Calculations on ZrW2S5Se (Cm, monoclinic) (+0.75% (001) biaxial strain) with rev-vdW-DF2 yield a total energy per atom referenced to zero strain of 0.834 meV/atom and a mean in-plane stress (negative in compression) of 0.872 GPa. With DFT-r2SCAN, we obtain for In4N2PAs (I-4, tetragonal) (+3% (001) biaxial strain) a total energy per atom referenced to zero strain of 10.97 meV/atom and a mean in-plane stress (negative in compression) of 2.755 GPa. With PET-OMat-S (machine-learned potential), we obtain for Cd2SSe (R3m, rhombohedral) (+3% equibiaxial strain in (0001), other strain components zero) a total energy per atom referenced to zero strain of 16.37 meV/atom and a mean in-plane stress (negative in compression) of 2.921 GPa. With PET-OMat-S (machine-learned potential), we obtain for dicobalt silicide (Fm-3m, cubic) (+1% (001) biaxial strain) a total energy per atom referenced to zero strain of 2.256 meV/atom and a mean in-plane stress (negative in compression) of 2.939 GPa. With DFT (LDA), we obtain for rock salt lead(II) selenide (shear strain of +1.8% between the [001] and [110] directions) a total energy per atom referenced to zero strain of 0.562 meV/atom and a shear component of the stress tensor of 0.370 GPa. Calculations on CsC2O2 (C2/m, monoclinic) (+2.4% [010] uniaxial strain) with DFT-r2SCAN yield a total energy per atom referenced to zero strain of 0.887 meV/atom and a uniaxial stress (tension positive) of 0.653 GPa. With PET-OMAD-S (machine-learned potential), we obtain for WPt2Cu (P4/mmm) (+1.5% biaxial strain in the (100) plane, other dimensions held) a total energy per atom referenced to zero strain of 9.860 meV/atom and a mean in-plane stress (negative in compression) of 7.116 GPa. Calculations on AuAg3 (I4/mmm, tetragonal) (-1% (001) biaxial strain) with MACE-MPA-0 (machine-learned potential) yield a total energy per atom referenced to zero strain of 0.860 meV/atom and a mean in-plane stress (negative in compression) of -0.797 GPa. Calculations on IrAsTe (Pmn21, orthorhombic) (-2% (100) biaxial strain) with DFT-r2SCAN yield a total energy per atom referenced to zero strain of 15.50 meV/atom and a mean in-plane stress (negative in compression) of -6.199 GPa. With PET-OMAD-S (machine-learned potential), we obtain for BaSr2CaSe4 (Cmmm) (+0.75% biaxial strain in the (010) plane) a total energy per atom referenced to zero strain of 1.093 meV/atom and a mean in-plane stress (negative in compression) of 0.773 GPa. With r2SCAN+D3(BJ), we obtain for 2H-WSe2 (P63/mmc) (+1.5% uniaxial strain along [11-20]) a total energy per atom referenced to zero strain of 2.619 meV/atom and a uniaxial stress (tension positive) of 2.729 GPa. Calculations on SnHgS2 (P3m1, trigonal) (+1% [11-20] uniaxial strain) with DFT-r2SCAN (remark: doubtful: it relaxed to a cell whose proportions differ from the given one's by over 8%) yield a total energy per atom referenced to zero strain of 0.619 meV/atom and a uniaxial stress (tension positive) of 0.718 GPa. With DFT-PBEsol, we obtain for Mg3ZnTe4 (P-43m, cubic) (+3% (111) biaxial strain) a total energy per atom referenced to zero strain of 11.87 meV/atom and a mean in-plane stress (negative in compression) of 1.938 GPa. With rev-vdW-DF2, we obtain for InTe (R-3m) (-2.4% biaxial strain in the (0001) plane) a total energy per atom referenced to zero strain of 8.441 meV/atom and a mean in-plane stress (negative in compression) of -1.503 GPa. With DFT-PBEsol, we obtain for Cs2La2SSe3 (P3m1, trigonal) (+1.5% equibiaxial strain in (0001), other strain components zero) a total energy per atom referenced to zero strain of 3.970 meV/atom and a mean in-plane stress (negative in compression) of 1.216 GPa. With DFT-PBEsol, we obtain for NaFeS3 (R-3, rhombohedral) (+1% (0001) biaxial strain) a total energy per atom referenced to zero strain of 1.527 meV/atom and a mean in-plane stress (negative in compression) of 1.327 GPa. With PET-OMat-S+D3(BJ) (machine-learned potential), we obtain for PbCdBr2I2 (C2/m) (+3.38% shear strain between [010] and [001]) a total energy per atom referenced to zero strain of 1.365 meV/atom and a shear component of the stress tensor of 0.375 GPa. Calculations on CaB2SiO6 (R-3) (+2% biaxial strain in the (11-20) plane, other dimensions held) with DFT-r2SCAN yield a total energy per atom referenced to zero strain of 8.154 meV/atom and a mean in-plane stress (negative in compression) of 6.590 GPa. With MACE-MPA-0 (machine-learned potential), we obtain for Mg2CdZnSe4 (P-4m2, tetragonal) (+2% (110) biaxial strain) a total energy per atom referenced to zero strain of 3.047 meV/atom and a mean in-plane stress (negative in compression) of 0.881 GPa. With AM05, we obtain for GeSi10C (P3m1, trigonal) (-3% (0001) biaxial strain) a total energy per atom referenced to zero strain of 22.43 meV/atom and a mean in-plane stress (negative in compression) of -6.599 GPa. Calculations on Na2InGaH4 (Amm2) (+0.8% uniaxial strain along [001]) with PET-OMat-S (machine-learned potential) yield a total energy per atom referenced to zero strain of 0.104 meV/atom and a uniaxial stress (tension positive) of 0.242 GPa. Calculations on Cu2Al2SeSTe2 (C2, monoclinic) (+1.5% [010] uniaxial strain) with SevenNet-0+D3(BJ) (machine-learned potential) yield a total energy per atom referenced to zero strain of 0.583 meV/atom and a uniaxial stress (tension positive) of 0.554 GPa. Calculations on RbMgAgTe2 (I-4m2, tetragonal) (+0.5% [001] uniaxial strain) with DFT-PBEsol yield a total energy per atom referenced to zero strain of 0.073 meV/atom and a uniaxial stress (tension positive) of 0.151 GPa. With DFT-r2SCAN, we obtain for La3LuO6 (P3m1, trigonal) (+2.4% [0001] uniaxial strain) a total energy per atom referenced to zero strain of 2.791 meV/atom and a uniaxial stress (tension positive) of 2.432 GPa. Calculations on InAlB2N4 (Pm, monoclinic) (-2.25% strain along the [001] axis, no transverse cell relaxation) with DFT-r2SCAN yield a total energy per atom referenced to zero strain of 7.473 meV/atom and a uniaxial stress (tension positive) of -11.41 GPa. With DFT-PBEsol, we obtain for trilithium tantalate (C2/m, monoclinic) (-3% equibiaxial strain in (001), other strain components zero) a total energy per atom referenced to zero strain of 16.12 meV/atom and a mean in-plane stress (negative in compression) of -9.322 GPa. With vdW-DF3-opt2, we obtain for Si3Ge2Sn (I-4m2, tetragonal) (-1.2% [001] uniaxial strain) a total energy per atom referenced to zero strain of 0.957 meV/atom and a uniaxial stress (tension positive) of -1.060 GPa. With DFT (LDA), we obtain for GaAlAsSb (Pmm2, orthorhombic) (-1.6% (001) biaxial strain) a total energy per atom referenced to zero strain of 4.288 meV/atom and a mean in-plane stress (negative in compression) of -1.690 GPa. Calculations on Ba3PtO4 (I4/mmm, tetragonal) (-0.5% (001) biaxial strain) with r2SCAN+SOC yield a total energy per atom referenced to zero strain of 0.893 meV/atom and a mean in-plane stress (negative in compression) of -1.585 GPa. Calculations on Mg2In3GaO8 (R-3m, rhombohedral) (-3.6% (11-20) biaxial strain) with MACE-MPA-0 (machine-learned potential) yield a total energy per atom referenced to zero strain of 25.06 meV/atom and a mean in-plane stress (negative in compression) of -8.998 GPa. Calculations on InGaN2 (P3m1, trigonal) (-1% [0001] uniaxial strain) with r2SCAN-L yield a total energy per atom referenced to zero strain of 1.231 meV/atom and a uniaxial stress (tension positive) of -2.570 GPa. With MACE-MPA-0 (machine-learned potential), we obtain for Ga2PSb (R3m, rhombohedral) (+1.2% (0001) biaxial strain) a total energy per atom referenced to zero strain of 2.590 meV/atom and a mean in-plane stress (negative in compression) of 1.364 GPa.